Computed values

compound  space group  case  functional  result
BaCo2Si  Pmmn  -  PBEsol+DMFT  largest long-lived d-shell local moment in the paramagnetic state 0.682 μ_B; maximum equal-time d-shell moment 1.484 μ_B; mass enhancement factor 2.232
MoB (molybdenum monoboride)  I4_1/amd  P = 4 GPa  PBEsol+DMFT  largest long-lived d-shell local moment in the paramagnetic state 0.077 μ_B; maximum equal-time d-shell moment 1.714 μ_B; mass enhancement factor 1.078
Co2Ag3Al3  P4/mmm  at 10 GPa  PBEsol+DMFT  largest long-lived d-shell local moment in the paramagnetic state 0.321 μ_B; maximum equal-time d-shell moment 1.350 μ_B; mass enhancement factor 1.588
AgCo4  I4/m  fixed RhCo4 cell  PBEsol+DMFT  largest long-lived d-shell local moment in the paramagnetic state 0.896 μ_B; maximum equal-time d-shell moment 1.630 μ_B; mass enhancement factor 2.523
MgMn2Hg2Te5  Cm  -  PBEsol+DMFT  largest long-lived d-shell local moment in the paramagnetic state 4.813 μ_B; maximum equal-time d-shell moment 4.833 μ_B
ilmenite-type LiNbO3  R-3  -  PBEsol+DMFT  largest long-lived d-shell local moment in the paramagnetic state 0.053 μ_B; maximum equal-time d-shell moment 1.365 μ_B
Cr3Pt7  C2/m  -  PBEsol+DMFT  largest long-lived d-shell local moment in the paramagnetic state 3.590 μ_B; maximum equal-time d-shell moment 3.818 μ_B
Ir2Rh2Y3Zr  P4mm  -  PBEsol+DMFT  largest long-lived d-shell local moment in the paramagnetic state 0.073 μ_B; maximum equal-time d-shell moment 1.204 μ_B; mass enhancement factor 1.041
AuInNi  Imma  under uniaxial strain of +0.8% in the [010] direction  PBEsol+DMFT  largest long-lived d-shell local moment in the paramagnetic state 0.066 μ_B; maximum equal-time d-shell moment 0.980 μ_B; mass enhancement factor 1.310
Ir3Mg4Pd3Ta2  P4/mmm  -  PBEsol+DMFT  largest long-lived d-shell local moment in the paramagnetic state 0.015 μ_B; maximum equal-time d-shell moment 0.688 μ_B; mass enhancement factor 1.002
GeMn2  P6_3/mmc  (0001) biaxial strain, ε_∥ = +2.25%, ε_⊥ = 0  PBEsol+DMFT  largest long-lived d-shell local moment in the paramagnetic state 2.846 μ_B; maximum equal-time d-shell moment 3.171 μ_B
CoNi5  P4/mmm  -  PBEsol+DMFT  largest long-lived d-shell local moment in the paramagnetic state 1.088 μ_B; maximum equal-time d-shell moment 1.697 μ_B; mass enhancement factor 2.324